DFT (r2SCAN) gives Te substituting for Ru at the (10-12) coherent twin boundary in Ru (ruthenium metal) (P6_3/mmc, #194) (remark: not checked against measurements; the reference site may not be converged) a ΔE_seg (smaller-volume site in the fault plane, negative = segregation favored) of -0.502 eV.
transition-state theory on ωB97M-V//r²SCAN+rVV10 gives the reaction InCp → In* + C5H5* (InCp = (cyclopentadienyl)indium) on amorphous Al2O3 surface bearing 7.2 OH groups per nm² (1.11 nm² cell, gas at 10 Pa) (remark: r2SCAN+rVV10 missed its lab check on sticking probabilities; a higher saddle may lie on the way; one patch of a glass that a learned potential made; other bonds change too; the adsorbed molecule has a nearly broken bond; the slab has a lower form; with estimated vibrations) a log10[k(250 °C)/s⁻¹] for the adsorbed precursor state reacting of 4.9.
ωB97M-V//ωB97X-D3(BJ) gives the gas-phase dissociative electron attachment e⁻ + AlCl2(OSiMe3) → AlCl2⁻ + OSiMe3 (remark: not checked against measurements) a thermodynamic threshold energy at 0 K of 3.32 eV.
DD-PBE0 gives one N atom replacing one O atom in a-InGaZnO4 at a reduced density of 5.24 g/cm³ (at an O site originally bonded to Zn at 1.86 Å, Zn at 1.89 Å, In at 2.05 Å) (remark: a learned potential made the glass; not checked against measurements, and a related check on crystals missed; a single hole may be bound too weakly; one site in one model) a donor ionization energy (+/0) of 1.97 eV, a (0/−) acceptor level below the conduction band of 1.05 eV, a (+/0) donor level above the valence band of 1.87 eV and an acceptor ionization energy (0/−) of 2.79 eV.
LAK on r²SCAN geometries predicts that an O atom (bonded to 2 Ga and 1 Zn; 2.87 Å from the defect) at interstitial H (charge -1; as a hydroxyl; nearest metals Zn at 2.5 Å, Zn at 2.5 Å, Zn at 2.5 Å, Ga at 3.2 Å and Ga at 3.2 Å) in amorphous In-Ga-Zn-O (In:Ga:Zn = 1:2:1) (remark: such values missed their lab check; a learned potential made the glass; metals trap two of the electrons, and in HSE06 such forms are almost never as stable as charge +1; includes a lasting rearrangement of the glass) has a C_Q(¹⁷O) of 4.60 MHz.
HSE06-D3//r²SCAN+rVV10 predicts that imidazole adsorbed on Si(100)-(2×1), with one H on each dimer atom (coverage 0.85 per nm², intact) (remark: not checked against measurements) has an E_slab+ads − E_slab − E_ads,free of -0.36 eV.
PBE0-D3(BJ)//ωB97X-D3(BJ) predicts that the gas-phase oxidative addition Ru(Me-amd)2(CO) + H2O → RuH(Me-amd)2(OH)(CO) (Me-amd: N,N'-dimethylacetamidinate) (remark: the same calculation in ωB97M-V missed its lab check on activation energies; part of the path wasn't followed, so the barrier may be higher) has a 298 K activation enthalpy for the singlet channel measured from the separated-reactant asymptote of 81.8 kJ mol⁻¹.
r²SCAN+rVV10 predicts that the reaction Si-N + H2 → Si-H + H-N of one molecule with one Si-N bond in SiN:H (Si-rich, amorphous, H content 13 at.%, model Si52N56H16) (at one 1.85 Å bond picked for a low transition state, with the attacked Si bonded to 4 N, and the leaving N to 3 Si at angles of 110° and 131° to the bond, at the transition state) (remark: the glass is a bond-switching model) has a wavenumber of the imaginary mode with the remaining glass immobilised of 833 cm^-1, an interatomic distance from the attacked Si center to the leaving-group N of 2.15 angstrom, a d(Si–H) between the attacked atom and the attacking atom from the molecule of 1.78 angstrom, a H(attacking)–H(transferred) distance of 0.88 angstrom and a N···H distance (leaving atom to transferred atom) of 1.51 angstrom.